Pb3Ta2O8 (R-3m, #166) was studied in DFT-PBEsol, where its reciprocal of the direction-averaged inverse hole effective mass equals 0.914 m0.